DFT results

aqueous cleavage of the B-N bond of B(OH)2-NHBH2 (a cluster model of boron nitride) by OH⁻, associative pathway, 3 additional explicit waters, etchant concentration 1 mol/L
functional: r2SCAN-D4/SMD//B3LYP-D4
remark: this method missed its lab check
effective activation Gibbs energy at 25 °C (maximum rise above the lowest preceding minimum, reactants included): 70.2 kJ/mol
log10 of the pseudo-first-order Eyring rate constant per bond in s⁻¹ at 25 °C and 1 mol/L etchant: 0.5

gas-phase dissociative ionization e⁻ + TiCl2(OEt) → TiCl(OEt) + Cl⁺ + 2 e⁻
functional: B2GP-PLYP-D3(BJ)//ωB97X-D3(BJ)
remark: not checked against measurements
thermochemical threshold at 0 K: 17.62 eV

gas-phase DI channel e⁻ + OCH3 → 2e⁻ + HCHO⁺ + H, parent molecule: methoxy radical
functional: B2GP-PLYP-D3(BJ)//ωB97X-D3(BJ)
remark: not checked against measurements
thermochemical threshold at 0 K: 11.69 eV

amorphous InGaZnO_x (In/Ga/Zn molar ratio 1/1/2), O atom (bonded to 1 In, 1 Ga and 1 Zn; 3.83 Å from the defect) at interstitial H (charge -1; as H on metal; nearest metals In at 1.8 Å, In at 2.0 Å, In at 2.9 Å, Zn at 3.0 Å and Zn at 3.0 Å)
functional: HSE06 on r2SCAN geometries
remark: such values missed their lab check; a learned potential made the glass; usually not the lowest form at this charge; includes a lasting rearrangement of the glass
C_Q(¹⁷O): 5.72 MHz

reaction of aqueous HF2⁻ with Si(SiH3)3-Br (a cluster model of Si after halogen etching) that breaks the Si-Br bond, associative pathway, 3 additional explicit waters, etchant concentration 1 mol/L
functional: ωB97M-V/SMD//B3LYP-D4
remark: this method missed its lab check
free energy ΔG of the reaction intermediate referenced to infinitely separated reactants (adduct, 25 °C): -24.0 kJ/mol
ΔG of the product complex vs. separated reactants (25 °C): -36.7 kJ/mol

a free-standing (001) film of 7 cation layers cut from monoclinic (P21/c) ZrO2, bare
functional: HSE06 on r2SCAN+rVV10 geometries
remark: not checked against measurements; the k-mesh can miss a band edge
mean IE of the two faces: 8.02 eV
mean of the top- and bottom-surface EAs: 3.00 eV
calculated energy band gap (counting any surface states): 5.03 eV

O_i in low-density a-InGaZnO4 (ρ = 5.24 g/cm³), charge 0, as a peroxide ion, with O bonded to In at 2.15 Å, In at 2.43 Å, and O bonded to In at 2.15 Å, In at 2.23 Å
functional: r2SCAN meta-GGA
remark: a learned potential made the glass
length of the O-O bond: 1.520 Å
highest harmonic vibrational frequency of the defect atoms (host fixed): 842 cm-1
average Bader charge of those O atoms: -0.71 e

β-gallium sesquioxide in No. 12, C_O–H_i center, charge +1, on the O site with 3 Ga at 1.84 to 1.94 Å, atom: C with 1 O at 1.61 Å and 3 Ga at 1.93 to 1.98 Å, part of the defect
functional: r2SCAN ΔSCF
remark: such values missed their lab check
initial-state C 1s binding-energy shift with respect to the C interstitial with charge +4: -6.98 eV

a single Si adatom on monolayer 1T-HfS2
functional: rev-vdW-DF2
remark: the same calculation in r2SCAN+rVV10 missed its lab check on barriers
lowest hopping diffusion barrier: 0.513 eV

the aqueous cleavage of the B-N bond of B(OH)2-NHB(NH2)2 (a cluster model of boron nitride) by OH⁻, 3 further explicit waters, etchant at 1 mol/L, associative path
functional: ωB97M-V/C-PCM//B3LYP-D4
remark: this method missed its lab check; the change with temperature is unreliable
log10 of the pseudo-first-order Eyring rate constant per bond in s⁻¹ at 80 °C and 1 mol/L etchant: 2.0

Sc-doped wurtzite GaN with Sc on 33.3% of cation sites, (0001) film, -2% biaxial strain, one Ga32Sc16N48 SQS
functional: DFT (PBEsol)
remark: not checked against measurements
static dielectric constant in the c-plane, strain-clamped: 10.94
ε_zz (static, z ∥ c) at constant strain: 12.74

a 6-atom Mo cluster on α-cristobalite SiO2(101) with 4.9 single silanols per nm², lowest form found, unreacted with the surface
functional: rev-vdW-DF2
remark: the same calculation in r2SCAN+rVV10 missed its lab check; may include a change of the surface itself; rests on an intact structure that is metastable against reacting with the surface
island binding energy per atom with respect to well-separated adatoms (> 0 if bound): 3.56 eV
detachment energy of one atom to an isolated adatom: 4.48 eV
ΔE per atom relative to bulk metal: 2.86 eV
binding energy per atom relative to free atoms (positive = bound): 3.90 eV
fragmentation energy, N → 3 + 3 atoms, both fragments adsorbed: 5.90 eV

Ti atom adsorbed on Si-terminated C49-TiSi2(021), unreconstructed surface
functional: r2SCAN meta-GGA
remark: not checked against measurements; uses lower magnetic states in which it wasn't relaxed; another, rearranged cut of this plane is lower; this ideal face wouldn't be stable in equilibrium
Vineyard attempt frequency along [100]: 14 THz
ν_imag at the saddle point (magnitude), along [100]: 3.6 THz

amorphous Al2O3 film surface with an areal OH density of 7.2/nm², reaction O-H* + Mo(PhEt)2 → O-Mo(PhEt)(PhEt·H)* (Mo(PhEt)2 = bis(ethylbenzene)molybdenum) at a full inhibitor layer of (dimethylamino)trimethylsilane (bound by SiMe3(NMe2) + H* → SiC3H9* + C2H7N; 2.7 per nm²), lateral cell area: 1.11 nm²
functional: optB88-vdW//r2SCAN+rVV10
remark: not checked against measurements; a spectator ligand has slipped on or left its metal; crowded by its periodic images; one patch of a glass that a learned potential made; the slab has a lower form
barrier height measured from the adsorbed state: 4.24 eV

the gas-phase dissociation VBr4⁻ → VBr3⁻ + Br
functional: ωB97M-V//ωB97X-D3(BJ)
remark: not checked against measurements; unsure, as CCSD(T) disagrees
D(0 K): 3.15 eV

the reaction cyclo[CH(SiH2)CHCHCHCH]* → (Cp)* + SiH2* on Si-terminated TaSi2(10-12)
functional: rev-vdW-DF2
Si-C bond length in the transition state (breaking bond): 2.50 Å
imaginary frequency of the transition state (magnitude, rigid slab): 226 cm-1
Q_ads^TS (Bader, net): -0.90 e
ZPE correction to the forward barrier: -0.07 eV

zinc blende ZnO with Na on 25% of the cation sites and Ga on 25% of the cation sites, stress-free, one quasi-random Zn24Na12Ga12O48 cell
functional: r2SCAN meta-GGA
remark: the same calculation in HSE06 missed its lab check
calculated energy band gap (counting any defect levels): 0.63 eV

Si(100)-(2×1) with two Cl atoms per dimer, one at each end, O atom (bonded to 2 Si of the surface) of reacted N2O (split into N2 (with no bond to the surface) and O (on Si)), θ = 0.85 nm⁻²
functional: r2SCAN ΔSCF on r2SCAN+rVV10 geometries
remark: other products may be lower
O 1s binding energy (referenced to the vacuum level of the adsorbate-free surface, calibrated to one measured line): 537.07 eV

dissociative ionization of gaseous InCl2(OH2) into InCl(OH2) + Cl⁺ + 2 e⁻ by electron impact
functional: r2SCAN-D4//ωB97X-D3(BJ)
remark: not checked against measurements
thermochemical threshold at 0 K: 15.34 eV

Ru (elemental ruthenium) in No. 194, mode I cleavage on (01-12), cleaved between atomic layers spaced 0.53 Å apart
functional: r2SCAN meta-GGA
remark: not checked against measurements
Griffith work of fracture after relaxation in a 1×1 in-plane cell (both fracture surfaces together): 6.67 J/m^2
unrelaxed work of separation (both surfaces combined): 7.02 J/m^2
peak tensile stress in unrelaxed cleavage: 43.0 GPa
separation δ at maximum traction: 0.53 Å
ideal work of separation per severed bond (no relaxation): 0.75 eV

Be-doped wurtzite Zn0.67Mg0.33O with Be on 16.7% of cation sites, zero external stress, random alloy modelled by one Zn24Mg16Be8O48 SQS, no domain walls
functional: HSE06 hybrid DFT
remark: not checked against measurements
C11: 225 GPa
C12: 115 GPa
C13: 104 GPa
C33: 210 GPa
C44: 55 GPa

amorphous AlN, one Kr atom, at one cell's bottleneck, centred 0.85 Å from the nearest atom of the undisturbed glass, closest contact Kr to N 2.60 Å
functional: r2SCAN+rVV10
remark: not checked against measurements; a learned potential made the glass; bonds of the glass change; the gas only turns or shifts at the saddle; a lower path may be missing
E_a for permeation (highest transition state on the easiest route through the glass vs. the free gas): 9.03 eV
diffusion barrier (highest point on the lowest-barrier path through the glass, relative to the lowest-energy site): 4.27 eV
zero-point contribution to the permeation barrier: 0.03 eV

monoclinic-phase HfO2(001) capacitor with Ti3AlC(001) electrodes, O atom (bonded to 4 Hf at 2.06 to 2.33 Å; 3.9 Å into the monoclinic HfO2(001) from the electrode's outer plane) in a stack
functional: PBEsol ΔSCF on r2SCAN geometries
remark: atoms' shifts narrowly missed their lab check; one small model of the interface; the stack's own moments are left out; the shift's zero is unsure by a few tenths of an eV
O 1s peak shift towards higher binding energy from the average position in monoclinic HfO2(001) at 3 to 5.5 Å from the metal surface: 0.16 eV
initial-state (IS) core-level shift ΔE_IS of O 1s, with the mean binding energy 3 to 5.5 Å away from the metal in monoclinic HfO2(001) taken as zero: 0.25 eV
O 1s core-level shift (CLS), final-state part only, relative to the mean BE 3–5.5 Å from the metal in the monoclinic HfO2(001) layer: -0.09 eV

hydroxylated m-HfO2(001) (7.6 bridging OH nm⁻²), etch step HBr(g) → Br (on 1 Hf) + H (on 1 O) (HBr splitting its H-Br bond, starting over Hf and O), lateral cell area of 1.06 nm²
functional: r2SCAN+rVV10
remark: not checked against measurements; no saddle was found
forward activation energy, relative to the initial state (IS): 0.00 eV

Cu in Fm-3m, adsorbed atomic Cl on the (100) surface, unreconstructed, with the step along [011], on the vicinal (9 -1 1) surface with terraces 11.4 Å wide, one Cl per 7.6 Å of step, with Cl at the step, bonded to 2 Cu of the step's edge
functional: r2SCAN+rVV10 on rescaled PBEsol geometries
remark: not checked against measurements
relative energy ΔE with respect to the most favorable terrace site: -0.11 eV

Al-terminated RuAl(100) slab with B substituted at one Al site 5.8 Å below the surface
functional: rev-vdW-DF2
remark: this method missed its lab check on pure metals
energy change on replacing one aluminum atom with boron drawn from gaseous BH3 less 3/2 H2, the removed atom going to solid aluminum: 0.99 eV

H-transfer step from adsorbed (CH3)3CNH to the Mo(110) surface, (CH3)3CNH* → (CH3)3CN* + H*
functional: r2SCAN+rVV10//rev-vdW-DF2
remark: the same calculation in rev-vdW-DF2 missed its lab check
E_TS − E_IS, with the adsorbed reactant as initial state: 0.32 eV

Si segregant at the Ti-terminated Rh(111)/TiN(111) coincidence interface, area per solute 1.00 nm², supercell with 16:13 surface cells, rotation angle 13.9°, in-plane strains in TiN of -0.4% and -0.4%
functional: r2SCAN meta-GGA
remark: not checked against measurements; an idealized interface, with no sites tried inside the TiN; the conductor would break within itself first
solute free-surface segregation energy, TiN fracture surface vs bulk Rh substitutional site (negative if favourable): 1.05 eV

SiMe3(OH) adsorbed on a free monolayer of MoS2, molecular adsorbate, areal density 0.72 nm⁻²
functional: r2SCAN+rVV10
remark: not checked against measurements
adsorption energy (negative if bound): -0.37 eV

gas-phase ion-pair formation e⁻ + ZrCl2(OtBu) → ZrCl(OtBu)⁺ + Cl⁻ + e⁻
functional: PBE0-D3(BJ)//ωB97X-D3(BJ)
remark: not checked against measurements
thermochemical threshold at 0 K: 8.05 eV

O vacancy with an extra NH near the interface between amorphous InGaZnO4 and its amorphous SiO2 overlayer (structural model 2), 0.5 Å from interface 2 on the amorphous InGaZnO4 side
functional: HSE06 hybrid DFT
remark: one site in one model; the passivant doesn't stay bonded at the defect
total spin magnetization in charge state +1: 1 μ_B
Hirshfeld spin moment of the N atom carrying the most spin, charge state +1: 0.78 μ_B

HfZrO4 (hafnium zirconate) in No. 7, point defect Pt_Hf, alloy with ordered site occupancies, energetically preferred defect structure taken separately for each charge
functional: HSE06 hybrid DFT
remark: the supercell may bias an open shell's anisotropy; not checked against measurements
rate of change of the formation energy with equibiaxial tensile strain in (001), charge +1, Fermi level at the top of the valence band: -50 meV/%
dE^f/dε under [100] uniaxial tension, charge state +1, E_F = E_V: -89 meV/%